DFT results

Calculations on an O atom (bonded to 1 Ga and 2 Zn; 3.39 Å from the defect) at an O vacancy holding two H (charge +2; as one H on metal and a hydroxyl; the missing O was bonded to 1 Ga and 3 Zn; nearest metals Zn at 1.8 Å, Zn at 1.9 Å, Zn at 2.7 Å, Ga at 3.1 Å and In at 3.4 Å) in am-InGaZnO₄ with r2SCAN (remark: not checked against measurements; a learned potential made the glass; without the cell's charged background, about 0.2 eV higher per unit of positive charge; with the core hole its sign may differ) yield an initial-state O 1s core-level shift (CLS) from the mean O binding energy in the defect-free film of -0.56 eV and an initial-state oxygen 1s core-electron binding energy minus that of the same atom without the defect of 0.18 eV.

With r2SCAN, we obtain for an O atom (neighbours Zn at 2.02 Å (which has 5 O), Zn at 2.13 Å (5 O), In at 2.17 Å (5 O), In at 2.19 Å (5 O); 2.45 Å from the defect) at an O vacancy (charge 0; the missing O was bonded to 2 In and 3 Zn; nearest metals Zn at 2.0 Å, In at 2.0 Å, Zn at 2.1 Å, In at 2.2 Å and Zn at 2.5 Å) in amorphous In-Zn oxide (In:Zn = 1:2) (remark: not checked against measurements; a learned potential made the glass; it may ionize in a larger cell; with the core hole its sign may differ) an initial-state O 1s core-level shift (CLS) from the mean O binding energy in the defect-free film of 0.04 eV and an initial-state oxygen 1s core-electron binding energy minus that of the same atom without the defect of 0.31 eV.

With r2SCAN, we obtain for an O atom (bonded to 3 In and 1 Ga; 3.33 Å from the defect) at an O vacancy (charge +2; the missing O was bonded to 2 In and 1 Zn; nearest metals In at 2.1 Å, In at 2.4 Å, Zn at 2.7 Å, Ga at 3.1 Å and Zn at 3.4 Å) in non-crystalline In–Ga–Zn oxide with [In]:[Ga]:[Zn] = 2:1:2 (remark: not checked against measurements; a learned potential made the glass; without the cell's charged background, about 0.2 eV higher per unit of positive charge; with the core hole its sign may differ) an initial-state O 1s core-level shift (CLS) from the mean O binding energy in the defect-free film of 0.30 eV and an initial-state oxygen 1s core-electron binding energy minus that of the same atom without the defect of 0.17 eV.

With r2SCAN, we obtain for an O atom (bonded to 1 In, 1 Ga and 1 Zn; 3.29 Å from the defect) at interstitial H (charge +1; as a hydroxyl; nearest metals Zn at 2.4 Å, Ga at 2.4 Å, In at 2.7 Å, Zn at 3.1 Å and In at 3.1 Å) in non-crystalline In–Ga–Zn oxide with [In]:[Ga]:[Zn] = 1:3:2 (remark: not checked against measurements; a learned potential made the glass; without the cell's charged background, about 0.2 eV higher per unit of positive charge; with the core hole its sign may differ) an initial-state O 1s core-level shift (CLS) from the mean O binding energy in the defect-free film of 0.24 eV and an initial-state oxygen 1s core-electron binding energy minus that of the same atom without the defect of 0.37 eV.

With r2SCAN, we obtain for an O atom (bonded to 1 In and 3 Zn; 3.52 Å from the defect) at an O vacancy (charge +2; the missing O was bonded to 1 In and 3 Zn; nearest metals In at 2.0 Å, Zn at 2.4 Å, Zn at 2.4 Å, Zn at 2.5 Å and Zn at 3.1 Å) in non-crystalline In–Ga–Zn oxide with [In]:[Ga]:[Zn] = 1:1:4 (remark: not checked against measurements; a learned potential made the glass; without the cell's charged background, about 0.2 eV higher per unit of positive charge; with the core hole its sign may differ) an initial-state O 1s core-level shift (CLS) from the mean O binding energy in the defect-free film of 1.13 eV and an initial-state oxygen 1s core-electron binding energy minus that of the same atom without the defect of 0.57 eV.

Calculations on an O atom (bonded to 1 In and 2 Ga; 3.16 Å from the defect) at an O vacancy holding one H (charge +1; as H on metal; the missing O was bonded to 3 Ga; nearest metals Ga at 1.8 Å, Ga at 2.0 Å, Ga at 2.2 Å, Ga at 3.1 Å and Zn at 3.1 Å) in non-crystalline In–Ga–Zn oxide with [In]:[Ga]:[Zn] = 1:4:1 with r2SCAN (remark: not checked against measurements; a learned potential made the glass; without the cell's charged background, about 0.2 eV higher per unit of positive charge; with the core hole its sign may differ) yield an initial-state O 1s core-level shift (CLS) from the mean O binding energy in the defect-free film of 0.46 eV and an initial-state oxygen 1s core-electron binding energy minus that of the same atom without the defect of -0.01 eV.

With r2SCAN, we obtain for an O atom (bonded to 3 In; 2.35 Å from the defect) at an O vacancy holding two H (charge +2; as one H on metal and a hydroxyl; the missing O was bonded to 4 In; nearest metals In at 2.0 Å, In at 2.1 Å, In at 2.7 Å, In at 2.8 Å and In at 3.8 Å) in am-In₂O₃ (remark: not checked against measurements; a learned potential made the glass; without the cell's charged background, about 0.2 eV higher per unit of positive charge; with the core hole its sign may differ) an initial-state O 1s core-level shift (CLS) from the mean O binding energy in the defect-free film of 0.44 eV and an initial-state oxygen 1s core-electron binding energy minus that of the same atom without the defect of 0.53 eV.

Calculations on an O atom (bonded to 3 In; 3.57 Å from the defect) at an O vacancy holding one H (charge -1; as H on metal; the missing O was bonded to 3 In and 1 Zn; nearest metals In at 1.9 Å, In at 2.2 Å, In at 2.2 Å, In at 2.4 Å and Zn at 2.9 Å) in non-crystalline In–Ga–Zn oxide with [In]:[Ga]:[Zn] = 4:2:3 with r2SCAN (remark: not checked against measurements; a learned potential made the glass; it may ionize in a larger cell; metals trap two of the electrons, and in HSE06 such forms are almost never as stable as charge +1; without the cell's charged background, about 0.2 eV higher per unit of positive charge; with the core hole its sign may differ) yield an initial-state O 1s core-level shift (CLS) from the mean O binding energy in the defect-free film of -0.61 eV and an initial-state oxygen 1s core-electron binding energy minus that of the same atom without the defect of -0.44 eV.

With r2SCAN, we obtain for an O atom (neighbours Zn at 1.94 Å (which has 4 O), In at 2.05 Å (5 O), Zn at 2.16 Å (4 O), In at 2.23 Å (6 O); 2.89 Å from the defect) at an O vacancy holding one H (charge +1; as H on metal; the missing O was bonded to 1 In and 3 Zn; nearest metals Zn at 1.9 Å, Zn at 2.0 Å, Zn at 2.2 Å, In at 2.4 Å and Zn at 3.0 Å) in amorphous In-Zn oxide (In:Zn = 1:1) (remark: not checked against measurements; a learned potential made the glass; without the cell's charged background, about 0.2 eV higher per unit of positive charge; with the core hole its sign may differ) an initial-state O 1s core-level shift (CLS) from the mean O binding energy in the defect-free film of -0.16 eV and an initial-state oxygen 1s core-electron binding energy minus that of the same atom without the defect of 0.62 eV.

Calculations on an O atom (bonded to 2 In and 2 Zn; 3.08 Å from the defect) at an O vacancy (charge 0; the missing O was bonded to 1 In, 1 Ga and 2 Zn; nearest metals Ga at 1.8 Å, Zn at 1.9 Å, Zn at 2.4 Å, In at 2.5 Å and In at 3.4 Å) in non-crystalline In–Ga–Zn oxide with [In]:[Ga]:[Zn] = 3:1:2 with r2SCAN (remark: not checked against measurements; a learned potential made the glass; with the core hole its sign may differ) yield an initial-state O 1s core-level shift (CLS) from the mean O binding energy in the defect-free film of 0.32 eV and an initial-state oxygen 1s core-electron binding energy minus that of the same atom without the defect of -0.16 eV.

With r2SCAN, we obtain for an O atom (bonded to 1 In and 3 Zn; 3.26 Å from the defect) at an O vacancy (charge 0; the missing O was bonded to 1 In and 4 Zn; nearest metals Zn at 1.7 Å, Zn at 1.7 Å, In at 2.3 Å, Zn at 2.3 Å and Zn at 2.4 Å) in indium zinc oxide (amorphous, 1 In per 5 Zn) (remark: not checked against measurements; a learned potential made the glass; it may ionize in a larger cell; with the core hole its sign may differ) an initial-state O 1s core-level shift (CLS) from the mean O binding energy in the defect-free film of 0.52 eV and an initial-state oxygen 1s core-electron binding energy minus that of the same atom without the defect of -0.27 eV.

With r2SCAN, we obtain for an O atom (bonded to 1 In, 1 Ga and 1 Zn; 2.77 Å from the defect) at an O vacancy holding two H (charge 0; as two H on metals; the missing O was bonded to 1 In, 1 Ga and 1 Zn; nearest metals Zn at 1.5 Å, Ga at 2.0 Å, In at 2.2 Å, Ga at 2.8 Å and Zn at 3.7 Å) in non-crystalline In–Ga–Zn oxide with [In]:[Ga]:[Zn] = 2:1:1 (remark: not checked against measurements; a learned potential made the glass; with the core hole its sign may differ) an initial-state O 1s core-level shift (CLS) from the mean O binding energy in the defect-free film of -0.28 eV and an initial-state oxygen 1s core-electron binding energy minus that of the same atom without the defect of 0.25 eV.

With r2SCAN, we obtain for an O atom (bonded to 4 In; 3.12 Å from the defect) at interstitial H (charge -1; as a hydroxyl; nearest metals In at 2.7 Å, In at 2.8 Å, In at 2.9 Å, In at 3.0 Å and Zn at 3.1 Å) in non-crystalline In–Ga–Zn oxide with [In]:[Ga]:[Zn] = 3:1:1 (remark: not checked against measurements; a learned potential made the glass; metals trap two of the electrons, and in HSE06 such forms are almost never as stable as charge +1; includes a lasting rearrangement of the glass; without the cell's charged background, about 0.2 eV higher per unit of positive charge; with the core hole its sign may differ) an initial-state O 1s core-level shift (CLS) from the mean O binding energy in the defect-free film of 0.07 eV and an initial-state oxygen 1s core-electron binding energy minus that of the same atom without the defect of 0.05 eV.

With r2SCAN, we obtain for an O atom (neighbours Ga at 1.82 Å (which has 4 O), Zn at 2.00 Å (4 O), Zn at 2.09 Å (5 O), Ga at 2.14 Å (5 O); 3.15 Å from the defect) at an O vacancy holding two H (charge 0; as two H on metals; the missing O was bonded to 2 Ga and 1 Zn; nearest metals Ga at 1.8 Å, Zn at 2.0 Å, Zn at 2.5 Å, Zn at 2.6 Å and Zn at 3.5 Å) in amorphous Ga-Zn oxide (Ga:Zn = 1:2) (remark: not checked against measurements; a learned potential made the glass; includes a lasting rearrangement of the glass; with the core hole its sign may differ) an initial-state O 1s core-level shift (CLS) from the mean O binding energy in the defect-free film of 0.01 eV and an initial-state oxygen 1s core-electron binding energy minus that of the same atom without the defect of -0.63 eV.

Calculations on an O atom (bonded to 1 In, 1 Ga and 1 Zn; to 2 In, 1 Ga and 1 Zn without the defect; 3.75 Å from the defect) at interstitial H (charge +1; as a hydroxyl; nearest metals Ga at 2.3 Å, Ga at 2.4 Å, Ga at 2.6 Å, Zn at 2.7 Å and In at 2.7 Å) in non-crystalline In–Ga–Zn oxide with [In]:[Ga]:[Zn] = 2:2:1 with r2SCAN (remark: not checked against measurements; a learned potential made the glass; without the cell's charged background, about 0.2 eV higher per unit of positive charge; with the core hole its sign may differ) yield an initial-state O 1s core-level shift (CLS) from the mean O binding energy in the defect-free film of -0.24 eV and an initial-state oxygen 1s core-electron binding energy minus that of the same atom without the defect of -0.01 eV.

Calculations on an O atom (neighbours Ga at 1.85 Å (which has 4 O), Zn at 1.93 Å (4 O), Zn at 1.99 Å (4 O), Zn at 2.13 Å (4 O)) in non-crystalline In–Ga–Zn oxide with [In]:[Ga]:[Zn] = 1:3:6 (defect-free quenched configuration #4) with r2SCAN (remark: not checked against measurements; a learned potential made the glass) yield an initial-state O 1s core-level shift (CLS) from the mean O binding energy in the defect-free film of 0.23 eV.